DFT results

HfZrMoTe$_6$ [P3m1] by TPSS (remark: doubtful: it includes the strain energy of another functional's geometry) → E$_{form}$ -0.6 eV per atom
vacancy-ordered double perovskite rubidium hexachloroplatinate, biaxially strained by +0.5% in the (001) plane by r2SCAN → volumetric mass density 3.838 g/cm³, mean nearest-neighbor separation 2.602 Å, distance from platinum to the closest atom in its first coordination shell 2.335 Å, maximum first-shell bond length around platinum 2.336 Å, ε$_⊥$ (normal to the (001) plane) -0.442 % [experimental value: unstrained Rb2PtCl6 (cubic, Fm-3m): density 3.94 g/cm³ (291 K)]
Hg4ZnSeTe4 [I-4m2] by PET-OMAD-S (machine-learned potential) → bulk elastic modulus 44 GPa
TaW$_2$C$_2$ [R$\bar{3}$m] by RPA@r²SCAN → E$_{form}$ -0.3 eV per atom